{"compound": "BaNiP2", "space_group": "Pmma", "method": "r2SCAN", "theoretical bandgap energy [eV]": 0.31}
{"compound": "KNaSO4", "space_group": "Ama2", "method": "PBEsol, harmonic", "PBEsol frequency of the lowest zone-center optical mode (imaginary given as negative) [cm-1]": -68, "PBEsol maximum zone-center phonon frequency without the nonanalytic term [cm-1]": 1124, "lowest phonon frequency at cell-doubling q-points (PBEsol, negative if imaginary) [cm-1]": -79, "PBEsol frequency of the most unstable phonon mode (negative, or 0 if no mode is unstable) [cm-1]": -79, "upper edge of the PBEsol phonon spectrum [cm-1]": 1151}